First-principles data

Q: What does rev-vdW-DF2 give for the reaction MoO(acac)2(OH)* → MoO2(acac)2* + H* on Mo(111) (acac: acetylacetonate) (remark: the barrier may be far too high, as the path may not begin at the reactant's lowest pose)?
A: The stretched O-H bond length in the TS geometry (bond breaking) is 1.25 angstrom, the ν‡ (magnitude of the imaginary frequency, fixed slab) is 1383 cm^-1, the Q_ads^TS (Bader, net) is -3.28 e and the ΔZPE‡ (forward) is -0.18 eV.

Q: What does rev-vdW-DF2 give for the reaction H2O* + O* → 2 OH* on Si-terminated HfSi(210) (axes b < c < a)?
A: The stretched O-H bond length in the TS geometry (bond breaking) is 1.32 angstrom, the TS H···O distance (bond formation) is 1.13 angstrom, the ν‡ (magnitude of the imaginary frequency, fixed slab) is 524 cm^-1, the Q_ads^TS (Bader, net) is -1.47 e and the ΔZPE‡ (forward) is -0.10 eV.

Task: estimate the rev-vdW-DF2 result for *CHOH → *HCO + *H on Ni2Al3(10-11) (Al-terminated).
Answer: stretched O-H bond length in the TS geometry (bond breaking) 1.29 angstrom, ν‡ (magnitude of the imaginary frequency, fixed slab) 1342 cm^-1, Q_ads^TS (Bader, net) -2.17 e and ΔZPE‡ (forward) -0.17 eV

Q: What does rev-vdW-DF2 give for the decomposition of surface-bound CH3CH(CH3)OH to surface-bound CH3CH(CH3)O and H on Rh(111) with 3.0 coadsorbed PF3 per nm² (1.01 nm² cell)?
A: The stretched O-H bond length in the TS geometry (bond breaking) is 1.53 angstrom, the ν‡ (magnitude of the imaginary frequency, fixed slab) is 847 cm^-1, the Q_ads^TS (Bader, net) is -0.21 e and the ΔZPE‡ (forward) is -0.24 eV.

Task: estimate the rev-vdW-DF2 result for Hacac* → acac* + H* on the Al/Ru-terminated RuAl(110) surface (Hacac: acetylacetone (enol), acac: acetylacetonate).
Answer: stretched O-H bond length in the TS geometry (bond breaking) 1.30 angstrom, ν‡ (magnitude of the imaginary frequency, fixed slab) 1183 cm^-1, Q_ads^TS (Bader, net) -1.43 e and ΔZPE‡ (forward) -0.18 eV

Q: What does rev-vdW-DF2 give for the reaction CH2OH* → HCHO* + H* on Al-terminated D023-ZrAl3(110)?
A: The stretched O-H bond length in the TS geometry (bond breaking) is 1.37 angstrom, the ν‡ (magnitude of the imaginary frequency, fixed slab) is 1304 cm^-1, the Q_ads^TS (Bader, net) is -1.58 e and the ΔZPE‡ (forward) is -0.18 eV.

Q: What does rev-vdW-DF2 give for the conversion of adsorbed CH3OH to adsorbed CH3O plus adsorbed hydrogen on Ru(10-15) covered beforehand by 0.6 p-cymene per nm² (1.69 nm² cell, cymene: p-cymene) (remark: the search may have missed a lower arrangement of the layer)?
A: The stretched O-H bond length in the TS geometry (bond breaking) is 1.33 angstrom, the ν‡ (magnitude of the imaginary frequency, fixed slab) is 1279 cm^-1, the Q_ads^TS (Bader, net) is -0.32 e and the ΔZPE‡ (forward) is -0.22 eV.